crystal & space group & system & theory & adsorption energy E_ads of OH calculated with the HSE06 hybrid functional [eV] \\
\hline
NiMnO₃(001) surface & C2/m & - & the study of adsorption in HSE06 (starting from r2SCAN's structures) & 0.69 \\
MnGa₃O₆(001) surface & P1̄ & slab: large & the study of adsorption in HSE06 (starting from r2SCAN's structures) & 1.47 \\
α-magnesium pyrovanadate(010) surface & - & - & the study of adsorption in HSE06 (starting from r2SCAN's structures) & 2.38 \\
Cu₃AuH(111) surface & Pm3̄m & - & the study of adsorption in HSE06 (starting from r2SCAN's structures) & 0.20 \\